Crystal, Symmetry, Functional, V/N [Å^3/atom]
RaYb₂F₈, C2/m, DFT (r2SCAN), 14.0